AlFeO$_{4}$Sr in I$\bar{4}$ was studied in HSE, where its theoretical band gap equals 4.34 eV. Na2Hg2PoO6 in C2/m was studied in HSE, where its theoretical band gap equals 2.75 eV. Within HSE, KPrTe$_{4}$ in P4/nbm (remark: 4f levels left out) is found to have a theoretical band gap of 0.79 eV. Co5Ni3Al18 in Cm was studied in r²SCAN, where its theoretical band gap equals 0.00 eV. Within HSE, Ag$_{3}$FS in R3 is found to have a theoretical band gap of 1.49 eV. Within HSE, yttrium tantalate (YTaO$_{4}$) in Cmc2$_{1}$ is found to have a theoretical band gap of 5.17 eV. Experiment gives YTaO4 (phase not stated) an optical gap of 5.1 eV (absorbance spectrum). Within HSE, AlPO4·2H2O in P21/c is found to have a theoretical band gap of 7.61 eV. AgTi2Te4 in P-1 was studied in r2SCAN+rVV10, where its theoretical band gap equals 0.00 eV. B$_{2}$Fr$_{2}$HfO$_{6}$ in R$\bar{3}$m was studied in HSE, where its theoretical band gap equals 4.28 eV. Within HSE, LiAmTi2O6 in Pmc21 is found to have a theoretical band gap of 3.21 eV. Within HSE, Cl$_{6}$S$_{4}$Zr in P$\bar{1}$ is found to have a theoretical band gap of 2.20 eV. Within HSE, Au$_{2}$FePd$_{9}$ in P4/mmm is found to have a theoretical band gap of 0.00 eV. Within HSE, C6H6N4Ni in Pbcn is found to have a theoretical band gap of 4.27 eV. Within HSE, KC2N3 in P21/c is found to have a theoretical band gap of 5.01 eV. Ba$_{3}$NbO$_{9}$Sc$_{2}$ in P$\bar{3}$m1 was studied in HSE, where its theoretical band gap equals 0.00 eV. Within HSE, LiRbSe$_{3}$U in P2$_{1}$/m is found to have a theoretical band gap of 2.29 eV. Within r2SCAN+rVV10, BeCsDySe$_{3}$ in P2$_{1}$/m (remark: 4f levels left out) is found to have a theoretical band gap of 2.38 eV. NaMn(SO4)2 in C2/m was studied in HSE, where its theoretical band gap equals 2.76 eV. Within HSE, S$_{2}$Sc$_{6}$SiTe$_{3}$ in C2/m is found to have a theoretical band gap of 0.00 eV. AlBaS$_{4}$Sb in P2$_{1}$/m was studied in r2SCAN+rVV10, where its theoretical band gap equals 2.54 eV. BaCeI4 in C2/c was studied in HSE, where its theoretical band gap equals 0.83 eV. K$_{3}$O$_{4}$Ta in I$\bar{4}$2m was studied in r²SCAN, where its theoretical band gap equals 3.98 eV. Within HSE, scandium monoxide (ScO) in R$\bar{3}$m is found to have a theoretical band gap of 0.00 eV. C$_{14}$H$_{12}$BNO$_{8}$ in P$\bar{1}$ was studied in HSE, where its theoretical band gap equals 4.60 eV.